Computed values

| formula | symmetry | functional | CBM effective mass [m_0] |
|---|---|---|---|
| triclinic Cd4Te3O11(TeO3) | P-1 | r2SCAN meta-GGA | 0.74 |
| YSbI6 | C2 | r2SCAN+rVV10 | 1.20 |
| rhombohedral Ba6N2Te3 | R-3c | r2SCAN+rVV10 | 0.96 |
| MnPuCl5 | C2/c | r2SCAN+U+rVV10 | 15.00 |
| tetragonal FrIF4 | I4/mcm | r2SCAN meta-GGA | 0.98 |
| cubic Ra2LuAmO6 | Fm-3m | r2SCAN meta-GGA | 10.00 |
| trigonal K2BaO2 | P-3m1 | r2SCAN+rVV10 | 0.46 |
| monoclinic NaEuBO3 | C2/m | r2SCAN meta-GGA | 0.61 |